Computed values

Compound; Space group; Method; Result
GaNb2V3; R-3m; DFT (r2SCAN); "Nb 4d PDOS at EF (states/eV/Nb atom) 0.77; V 3d PDOS at EF (states/eV/V atom) 1.22; Ga 4s PDOS at EF (states/eV/Ga atom) 0.013; Ga 4p PDOS at EF (states/eV/Ga atom) 0.13"
YSc2Mg6; P6/mmm; DFT (r2SCAN); "Y 4d PDOS at EF (states/eV/Y atom) 1.20; Sc 3d PDOS at EF (states/eV/Sc atom) 1.57"
SSnTe2Y4; Imma; r2SCAN+rVV10; "Y 4d PDOS at EF (states/eV/Y atom) 0.61; Sn 5s PDOS at EF (states/eV/Sn atom) 0.004; Sn 5p PDOS at EF (states/eV/Sn atom) 0.14; Te 5s PDOS at EF (states/eV/Te atom) 0.006; Te 5p PDOS at EF (states/eV/Te atom) 0.083; S 3p PDOS at EF (states/eV/S atom) 0.043"
La2MnP4Pd3; P-4m2; DFT (r2SCAN); "La 5d PDOS at EF (states/eV/La atom) 0.24; La 4f PDOS at EF (states/eV/La atom) 0.075; Mn 3d PDOS at EF (states/eV/Mn atom) 0.40; Pd 4d PDOS at EF (states/eV/Pd atom) 0.26; P 3p PDOS at EF (states/eV/P atom) 0.27"
CaSc4Pt5; P4/mmm; DFT (r2SCAN); "Ca 3d PDOS at EF (states/eV/Ca atom) 0.38; Sc 3d PDOS at EF (states/eV/Sc atom) 0.49; Pt 5d PDOS at EF (states/eV/Pt atom) 0.18"
IrPdCuSn; F-43m; DFT (r2SCAN); "Ir 5d PDOS at EF (states/eV/Ir atom) 0.68; Pd 4d PDOS at EF (states/eV/Pd atom) 0.34; Cu 3d PDOS at EF (states/eV/Cu atom) 0.13; Sn 5s PDOS at EF (states/eV/Sn atom) 0.045; Sn 5p PDOS at EF (states/eV/Sn atom) 0.32"
HfNiCu; Cmcm; DFT (r2SCAN); "Hf 5d PDOS at EF (states/eV/Hf atom) 0.61; Ni 3d PDOS at EF (states/eV/Ni atom) 0.28; Cu 3d PDOS at EF (states/eV/Cu atom) 0.12"
Li4Ca3Cr2N6; C2/m; DFT (r2SCAN); "Ca 3d PDOS at EF (states/eV/Ca atom) 0.031; Cr 3d PDOS at EF (states/eV/Cr atom) 0.25; N 2p PDOS at EF (states/eV/N atom) 0.052"